DFT results

Crystal  Case  Functional  Principal ¹³C hyperfine coupling constant of smallest magnitude [MHz]  Intermediate-magnitude principal value of the ¹³C hyperfine tensor [MHz]  Principal ¹³C hyperfine coupling constant of largest magnitude [MHz]  Core contribution to A_iso(¹³C) [MHz]
4H-carborundum  nearest-neighbor Be_Si–Ti_Si pair, 4H polytype, charge 0, spin 1, on the hexagonal site of Si and the quasi-cubic site of Si, about Cs symmetry, nucleus: C with 1 Be at 1.79 Å, 2 Si at 1.85 Å and 1 Ti at 2.01 Å, 3.03 Å from the atom with the most spin  hybrid DFT (HSE06)  6.04  8.38  47.6  -16.9
diamond (carbon)  nearest-neighbor Ge_C–Mg_C pair, charge +1, spin 1/2, about Cs symmetry, nucleus: C with 3 C at 1.51 to 1.53 Å and 1 Ge at 1.85 Å, 4.26 Å from the atom with the most spin  hybrid DFT (HSE06)  10.3  10.5  43.4  -12.8